GGA-PBEsol gives MgZn5O6 (P31m) (remark: doubtful) an ε(0) of 9.1.

GGA-PBEsol gives Pb2SeSO6 (Pm) an ε(0) of 34.9.